{"formula": "monoclinic ordered Hg0.25Zn0.75Se", "sg": "No. 8", "case": "constrained to the HgZn3S4 lattice", "xc": "PBE", "remark": "doubtful: the cells may differ in a second way, such as a distortion that only some of them made, so their differences needn't come from the stated change", "conduction-band effective mass [m₀]": 0.10}
{"formula": "CuInSn2O6", "sg": "Pmm2", "case": "+1.2% uniaxial strain along [001]", "xc": "HSE03", "magnetic moment [μ_B/atom]": 0.01}
{"formula": "NiAs-type molybdenum mononitride", "case": "uniaxially strained by +1.5% along [1-100], zero transverse strain", "xc": "PBEsol", "average nearest-neighbor distance ⟨d_NN⟩ [Å]": 2.165, "smallest first-neighbour distance of molybdenum [Å]": 2.165, "maximum first-shell bond length around molybdenum [Å]": 2.168}
{"formula": "monoclinic AgAl5Co", "sg": "No. 8", "xc": "PBE", "density of states N(E) averaged over approximately E_F ± 0.2 eV [states/eV per atom]": 0.442}